Relaxed structures from a DFT study of a vacancy of O next to interstitial H in HfO2 (Pca21); at a 4-fold site of O

They can include metastable forms, forms that only their symmetry keeps from distorting, and reference structures, such as a clean host or a free molecule. Many lattices were held, and may come from another functional. Learned potentials proposed many of the starting structures, and made any amorphous part.

A supercell with the defect (1 H, 32 Hf and 63 O atoms, charge -1), relaxed in r2SCAN:
96
Lattice="10.4922 0 0 0 5.0301 10.1176 5.2461 -10.0602 0" pbc="T T T"
Hf 10.668 -8.887 0.009
Hf 13.307 -6.203 0.011
Hf 5.413 -3.871 0.012
Hf 8.035 -1.171 0.002
O 6.669 -5.226 1.273
O 11.906 -5.221 1.254
O 4.052 -4.857 1.292
O 9.282 -4.827 1.258
O 1.401 -0.207 1.268
O 6.652 -0.193 1.275
O 4.03 0.186 1.265
O 9.274 0.196 1.251
O 5.935 -7.902 1.747
O 11.194 -7.896 1.832
O 8.593 -7.201 1.779
O 5.936 -2.851 1.823
O 11.186 -2.873 1.826
O 3.323 -2.17 1.816
O 8.564 -2.151 1.824
O 13.818 -7.191 1.85
Hf 10.323 -6.194 2.52
Hf 12.944 -3.851 2.549
Hf 7.686 -3.844 2.531
Hf 10.314 -1.168 2.533
Hf 2.445 1.193 2.502
Hf 7.705 1.169 2.539
Hf 5.108 -6.243 2.582
Hf 5.056 -1.164 2.552
O 11.708 -5.22 3.79
O 6.436 -5.138 3.79
O 3.829 -4.84 3.809
O 9.079 -4.831 3.784
O 1.222 -0.206 3.824
O 6.451 -0.181 3.802
O 3.826 0.248 3.807
O 9.088 0.18 3.775
O 7.078 -7.695 4.108
O 9.791 -7.184 4.344
O 9.782 -2.171 4.342
O 15.035 -7.202 4.399
O 7.151 -2.832 4.35
O 12.411 -2.846 4.362
O 4.51 -2.132 4.366
O 7.162 2.158 4.364
Hf 8.04 -6.184 5.045
Hf 13.292 -6.212 5.067
Hf 5.389 -3.828 5.057
Hf 10.679 -3.845 5.058
Hf 2.745 -1.083 5.125
Hf 8.047 -1.149 5.053
Hf 5.408 1.176 5.069
Hf 10.779 1.156 5.132
H 2.136 0.825 5.635
O 6.634 -5.242 6.315
O 11.885 -5.233 6.322
O 9.266 -4.818 6.318
O 14.508 -4.827 6.329
O 6.662 -0.196 6.331
O 9.27 0.21 6.312
O 4.088 0.13 6.363
O 3.334 2.86 6.836
O 5.935 -2.889 6.886
O 11.182 -2.885 6.893
O 8.556 -2.163 6.868
O 3.298 -2.15 6.93
O 0.694 2.125 6.93
O 5.948 2.159 6.888
O 8.562 2.879 6.906
Hf 2.443 1.102 7.532
Hf 10.305 -6.205 7.58
Hf 15.56 -6.201 7.591
Hf 7.703 -3.867 7.575
Hf 12.933 -3.858 7.594
Hf 5.098 -1.196 7.618
Hf 10.313 -1.161 7.558
Hf 7.7 1.168 7.59
O 6.476 -5.238 8.844
O 9.088 -4.841 8.849
O 14.339 -4.846 8.844
O 11.731 -0.211 8.812
O 9.104 0.201 8.846
O 11.709 -5.232 8.857
O 6.481 -0.197 8.862
O 3.863 0.189 8.871
O 7.179 -2.868 9.386
O 12.434 -2.885 9.439
O 4.551 -2.176 9.42
O 9.814 -2.159 9.428
O 1.928 2.154 9.416
O 7.175 2.153 9.424
O 4.552 2.863 9.405
O 9.797 2.873 9.42
Hf 5.423 -3.877 10.1
Hf 8.061 -1.17 10.11
Hf 10.687 1.17 10.1
Hf 2.799 3.837 10.113

A supercell with the defect (1 H, 32 Hf and 63 O atoms, charge -1), relaxed in HSE06:
96
Lattice="10.4922 0 0 0 5.0301 10.1176 5.2461 -10.0602 0" pbc="T T T"
Hf 10.669 -8.882 0.017
Hf 13.308 -6.206 0.021
Hf 5.413 -3.869 0.019
Hf 2.798 -1.198 0.003
Hf 8.035 -1.176 0.01
O 6.685 -5.212 1.275
O 11.922 -5.209 1.261
O 4.067 -4.87 1.295
O 9.299 -4.841 1.261
O 1.415 -0.195 1.273
O 6.667 -0.181 1.278
O 4.044 0.176 1.269
O 9.288 0.183 1.254
O 5.946 -7.89 1.738
O 11.203 -7.884 1.82
O 8.601 -7.212 1.77
O 13.828 -7.203 1.839
O 11.195 -2.861 1.816
O 5.945 -2.84 1.81
O 3.331 -2.181 1.807
O 8.574 -2.164 1.812
Hf 10.323 -6.197 2.529
Hf 7.686 -3.841 2.54
Hf 10.313 -1.172 2.542
Hf 2.448 1.198 2.51
Hf 7.703 1.172 2.547
Hf 5.107 -6.247 2.59
Hf 12.943 -3.846 2.561
Hf 5.056 -1.169 2.559
O 11.693 -5.208 3.795
O 6.421 -5.127 3.792
O 3.814 -4.852 3.814
O 9.064 -4.844 3.789
O 1.213 -0.195 3.83
O 6.436 -0.17 3.805
O 3.815 0.237 3.81
O 9.07 0.163 3.774
O 7.071 -7.684 4.101
O 9.782 -7.196 4.333
O 7.141 -2.821 4.338
O 9.774 -2.182 4.332
O 12.398 -7.892 4.353
O 15.025 -7.216 4.386
O 12.401 -2.835 4.353
O 4.5 -2.144 4.353
Hf 8.042 -6.19 5.055
Hf 13.293 -6.217 5.077
Hf 5.388 -3.825 5.064
Hf 10.678 -3.84 5.069
Hf 8.045 -1.154 5.061
Hf 2.74 -1.083 5.13
Hf 5.407 1.179 5.075
Hf 10.782 1.16 5.141
H 2.152 0.845 5.626
O 6.648 -5.23 6.319
O 11.899 -5.223 6.327
O 9.278 -4.829 6.323
O 14.522 -4.839 6.333
O 6.671 -0.185 6.333
O 9.28 0.2 6.313
O 4.092 0.121 6.365
O 3.344 2.851 6.829
O 5.945 -2.876 6.874
O 11.189 -2.878 6.887
O 3.308 -2.165 6.913
O 8.566 -2.174 6.856
O 0.704 2.138 6.918
O 5.955 2.169 6.877
O 8.572 2.868 6.896
Hf 2.44 1.102 7.535
Hf 10.305 -6.209 7.59
Hf 15.56 -6.202 7.6
Hf 7.704 -3.863 7.583
Hf 12.933 -3.854 7.601
Hf 5.094 -1.2 7.624
Hf 10.316 -1.162 7.564
Hf 7.699 1.172 7.597
O 6.463 -5.226 8.849
O 14.326 -4.857 8.848
O 11.718 -0.198 8.821
O 9.091 0.191 8.848
O 11.697 -5.22 8.862
O 9.074 -4.854 8.852
O 6.468 -0.188 8.864
O 3.85 0.177 8.874
O 7.171 -2.857 9.375
O 12.425 -2.872 9.428
O 4.542 -2.188 9.408
O 9.804 -2.17 9.416
O 1.919 2.166 9.403
O 7.166 2.164 9.41
O 4.545 2.853 9.398
O 9.789 2.863 9.409
Hf 5.423 -3.873 10.109
Hf 8.062 -1.174 10.116
Hf 10.689 1.176 10.109

A supercell with the defect (1 H, 32 Hf and 63 O atoms, charge -1), relaxed in PBEsol:
96
Lattice="10.4922 0 0 0 5.0301 10.1176 5.2461 -10.0602 0" pbc="T T T"
Hf 10.669 -8.889 0.008
Hf 13.308 -6.203 0.008
Hf 5.413 -3.872 0.011
Hf 8.036 -1.171 0
O 6.666 -5.228 1.278
O 11.903 -5.223 1.258
O 4.05 -4.857 1.297
O 9.28 -4.826 1.262
O 1.398 -0.21 1.272
O 6.649 -0.196 1.279
O 4.028 0.188 1.27
O 9.271 0.198 1.256
O 5.935 -7.904 1.745
O 11.194 -7.898 1.83
O 8.592 -7.2 1.778
O 13.818 -7.189 1.848
O 5.936 -2.853 1.821
O 11.185 -2.875 1.823
O 3.324 -2.169 1.814
O 8.563 -2.149 1.823
Hf 10.322 -6.193 2.518
Hf 12.942 -3.853 2.545
Hf 7.686 -3.845 2.529
Hf 10.312 -1.167 2.531
Hf 2.442 1.191 2.501
Hf 7.703 1.168 2.537
Hf 5.107 -6.243 2.58
Hf 5.056 -1.164 2.55
O 11.71 -5.223 3.794
O 6.44 -5.142 3.794
O 3.831 -4.837 3.813
O 9.083 -4.829 3.789
O 1.223 -0.211 3.828
O 6.453 -0.183 3.807
O 3.827 0.25 3.811
O 9.091 0.185 3.781
O 7.078 -7.7 4.109
O 9.79 -7.183 4.341
O 7.15 -2.834 4.348
O 9.78 -2.168 4.341
O 15.036 -7.199 4.398
O 12.412 -2.848 4.357
O 4.51 -2.129 4.366
O 7.162 2.157 4.362
Hf 8.041 -6.184 5.043
Hf 13.293 -6.21 5.065
Hf 5.391 -3.831 5.054
Hf 10.681 -3.844 5.054
Hf 2.749 -1.084 5.122
Hf 8.047 -1.148 5.051
Hf 5.408 1.177 5.067
Hf 10.777 1.155 5.128
H 2.142 0.824 5.624
O 6.632 -5.244 6.319
O 11.883 -5.232 6.327
O 9.265 -4.814 6.322
O 14.506 -4.825 6.334
O 6.659 -0.198 6.336
O 9.268 0.21 6.316
O 4.086 0.135 6.368
O 3.335 2.861 6.832
O 5.934 -2.892 6.884
O 11.185 -2.878 6.888
O 8.554 -2.162 6.867
O 3.296 -2.144 6.931
O 0.697 2.123 6.926
O 5.949 2.159 6.885
O 8.563 2.879 6.903
Hf 2.443 1.101 7.531
Hf 10.303 -6.203 7.577
Hf 15.559 -6.202 7.588
Hf 7.701 -3.869 7.573
Hf 12.932 -3.857 7.592
Hf 5.097 -1.197 7.617
Hf 10.307 -1.161 7.557
Hf 7.697 1.168 7.589
O 6.479 -5.242 8.848
O 14.341 -4.845 8.848
O 11.732 -0.214 8.812
O 11.71 -5.233 8.862
O 9.088 -4.839 8.854
O 6.481 -0.199 8.867
O 3.864 0.19 8.876
O 9.104 0.203 8.851
O 7.178 -2.87 9.385
O 12.433 -2.887 9.438
O 4.55 -2.176 9.419
O 9.813 -2.156 9.425
O 1.928 2.152 9.414
O 7.174 2.152 9.422
O 4.551 2.864 9.402
O 9.796 2.874 9.418
Hf 5.424 -3.88 10.096
Hf 8.061 -1.17 10.11
Hf 10.689 1.168 10.096
Hf 2.8 3.837 10.111

A supercell with the defect (1 H, 32 Hf and 63 O atoms, charge -1), relaxed in RPBE:
96
Lattice="10.4922 0 0 0 5.0301 10.1176 5.2461 -10.0602 0" pbc="T T T"
Hf 10.667 -8.89 0
Hf 5.414 -3.874 0.005
O 11.887 -5.239 1.243
O 9.256 0.212 1.245
O 6.652 -5.246 1.268
O 4.035 -4.843 1.287
O 9.263 -4.81 1.25
O 1.384 -0.227 1.262
O 6.632 -0.212 1.269
O 4.013 0.199 1.261
O 5.917 -7.923 1.759
O 8.581 -7.188 1.788
O 5.918 -2.869 1.844
O 11.168 -2.894 1.844
O 3.307 -2.154 1.831
O 8.547 -2.13 1.844
O 11.179 -7.916 1.851
O 13.802 -7.171 1.871
Hf 10.321 -6.192 2.508
Hf 12.944 -3.857 2.536
Hf 7.685 -3.848 2.519
Hf 5.05 -1.162 2.548
Hf 10.312 -1.165 2.522
Hf 2.441 1.187 2.491
Hf 7.705 1.165 2.528
Hf 5.109 -6.243 2.574
O 6.453 -5.15 3.786
O 11.726 -5.239 3.782
O 3.845 -4.825 3.802
O 9.097 -4.815 3.778
O 1.233 -0.222 3.819
O 6.467 -0.197 3.797
O 9.11 0.204 3.773
O 3.833 0.263 3.807
O 7.081 -7.703 4.108
O 9.803 -7.168 4.359
O 15.05 -7.185 4.423
O 12.429 -2.863 4.377
O 7.167 -2.85 4.37
O 9.797 -2.15 4.361
O 4.52 -2.111 4.392
O 7.177 2.139 4.383
Hf 8.038 -6.181 5.034
Hf 5.389 -3.829 5.046
Hf 10.682 -3.848 5.043
Hf 8.049 -1.144 5.043
Hf 13.293 -6.208 5.056
Hf 2.733 -1.08 5.132
Hf 10.782 1.148 5.124
Hf 5.408 1.174 5.059
H 2.146 0.836 5.617
O 6.617 -5.258 6.309
O 11.867 -5.246 6.315
O 9.251 -4.801 6.311
O 14.489 -4.807 6.324
O 6.649 -0.212 6.327
O 9.257 0.227 6.304
O 4.081 0.144 6.361
O 3.315 2.874 6.85
O 5.917 -2.91 6.906
O 11.173 -2.892 6.899
O 8.542 -2.142 6.887
O 5.933 2.142 6.906
O 11.172 2.103 6.949
O 8.545 2.899 6.926
O 3.272 -2.119 6.963
Hf 10.323 -1.152 7.535
Hf 2.444 1.093 7.521
Hf 10.302 -6.202 7.568
Hf 15.56 -6.199 7.578
Hf 7.704 -3.867 7.565
Hf 12.933 -3.862 7.585
Hf 5.101 -1.193 7.611
Hf 7.7 1.167 7.581
O 6.496 -5.258 8.837
O 11.724 -5.246 8.848
O 9.104 -4.825 8.843
O 14.356 -4.831 8.836
O 11.752 -0.234 8.797
O 9.124 0.218 8.837
O 6.499 -0.211 8.857
O 3.88 0.206 8.867
O 7.196 -2.887 9.403
O 4.569 -2.158 9.44
O 9.835 -2.138 9.438
O 1.946 2.131 9.433
O 7.192 2.134 9.445
O 4.568 2.88 9.42
O 9.814 2.893 9.441
O 12.451 -2.908 9.461
Hf 5.426 -3.883 10.087
Hf 8.066 -1.168 10.097
Hf 13.309 -1.172 10.117
Hf 10.688 1.166 10.087
Hf 2.8 3.838 10.102
Hf 8.034 3.863 10.11
